First-principles data

At the PBEsol level, tetragonal FeP2SrV in I-4m2 shows a transverse speed of sound in a polycrystal of 2.535 km/s and an elastic Debye temperature of 328.5 K.